Calculated properties

titanium tin oxide TiSn3O8 in I-42m
functional: LAK
volume: 11 Å³ per atom